Simulation summary

* tetragonal PdPt3Hf2 (P4mm, #99), (110) slab, 7.2 Å film: r²SCAN density of states within about 0.2 eV of the Fermi level 0.413 states/eV per atom
* monoclinic SnMgLi2Se3S (Pc, #7): r²SCAN mean distance from S to its 4 nearest neighbours 2.428 Å, mean distance from Se to its 4 nearest neighbours 2.566 Å